Calculated properties

Calculations on As on Si's site next to Te on Si's site in diamond cubic Si [Fd-3m] (net spin 1 μB at charge +2 and 0 μB at charge +1) with r2SCAN meta-GGA (remark: it has rearranged away from the named sites; the pair isn't bound at some charges; other motions may carry the capture; one vibration describes it poorly; one charge would lose its carrier to a band; from an extrapolated curve; such barriers missed their lab check, and real ones can be far lower) yield a Marcus barrier for electron capture in charge state +2 of 0.27 eV.
With HISS, we obtain for interstitial N in HfZrO4 [Pc] (net spin 1 μB at charge -2 and 0 μB at charge -3) (remark: one charge is never the lowest (negative U); the same atoms are lower as another defect; the host also self-traps holes; such barriers missed their lab check, and real ones can be far lower) an Eb (Marcus), hole capture, q = -3 of 0.43 eV.
Calculations on C on Si's site next to Cl on C's site in 4H-SiC [P63mc] (on the hexagonal site of C and the quasi-cubic site of Si, net spin 1 μB at charge +2 and 0 μB at charge +1, in a metastable form at charge +2) with DD-r²SCAN (remark: other motions may carry the capture; such barriers missed their lab check, and real ones can be far lower) yield a Marcus barrier for electron capture in charge state +2 of 0.19 eV.